Simulation summary

gaseous Y(iPrCp)3 / PBE0-D3(BJ) / d_min(Y-C), central atom to ligand 2.637 Å / d_max(Y-C), center to ligand 2.720 Å / IAO net atomic charge on the central yttrium atom 1.23 e / net Bader charge on the Y center 1.94 e